{"formula": "transition state of the gas-phase ligand exchange TaI5 + Al(N(CH3)2)3 → Ta(N(CH3)2)I4 + Al(N(CH3)2)2I", "case": "step 2 of 2 on the singlet surface", "xc": "ωB97X-D3(BJ)", "d(Al–I) for the bond formed by the reaction [Å]": 2.49, "Mayer bond order (MBO) of the Al–I bond created during the reaction": 0.93}
{"formula": "the product complex of the gas-phase ligand exchange SiH2I2 + Al(N(CH3)2)3 → SiH2IN(CH3)2 + Al(N(CH3)2)2I", "case": "singlet", "xc": "ωB97X-D3(BJ)", "d(Al–I) for the bond formed by the reaction [Å]": 2.49, "Mayer bond order (MBO) of the Al–I bond created during the reaction": 1.16}